First-principles data

[HSE06 on r2SCAN geometries] AlN (space group P6_3mc), WZ, (10-10)[0001] shear loading, other σij = 0 (remark: the same calculation in r2SCAN missed its lab check; in r2SCAN an instability sets in before the peak): theoretical shear strength estimated at the r2SCAN peak-stress strain = 30.0 GPa
[GGA-PBEsol] GaN (space group P6_3mc), periodically ordered alloy containing 1 Sc_Ga per 2 Ga lattice sites, wurtzite-type, uncharged GaScN2 cell with P3m1 symmetry, Sc ordered into full (0001) monolayers, shear plane (10-10), shear direction [-12-10], stress-free in all other components (remark: not checked against measurements; earlier instabilities weren't tested): ideal shear strength τ_max (first peak of true stress vs. strain) = 7.60 GPa, shear strain (engineering) at peak stress = 17.5 %, change in ideal shear strength relative to the pure host = -60.4 %
[HSE06 on r2SCAN geometries] GaAs (space group F-43m), shear plane (110), shear direction [001], remaining stresses zero (remark: the same calculation in r2SCAN missed its lab check; a rough estimate, from a coarse k-mesh): theoretical shear strength estimated at the r2SCAN peak-stress strain = 15.5 GPa
[r²SCAN] RuAl (space group Pm-3m), in shear on (110) along [001], other stresses relaxed (remark: this method missed its lab check; run without spin, though a magnetic state lies lower at the highest stress; in r2SCAN an instability sets in before the peak): ideal shear strength τ_max (first peak of true stress vs. strain) = 18.7 GPa, τ_ideal/G = 0.140
[GGA-PBEsol] NiAl (space group Pm-3m), in shear on (123) along [11-1], other stresses relaxed (remark: the same calculation in r2SCAN missed its lab check): ideal shear strength τ_max (first peak of true stress vs. strain) = 11.6 GPa
[RPBE] C (space group Fd-3m), shear plane (001), shear direction [110], remaining stresses zero (remark: the same calculation in r2SCAN missed its lab check; in r2SCAN an instability sets in before the peak): ideal shear strength τ_max (first peak of true stress vs. strain) = 85.6 GPa
[GGA-PBEsol] Si (space group Fd-3m), under a constant hydrostatic pressure of 8 GPa, in shear on (111) along [11-2], other stresses relaxed, stress and strain counted from the hydrostatic state (remark: not checked against measurements): ideal shear strength τ_max (first peak of true stress vs. strain) = 5.21 GPa, shear strain (engineering) at peak stress = 21 %